| compound | symmetry | system | method | surface energy γ [J m⁻²] |
|---|---|---|---|---|
| Ca1 Cl1 Fe1 O2(1 0 -1) surface | C2/m | Cl-terminated, with FeO2 beneath | r²SCAN+U | 0.6 |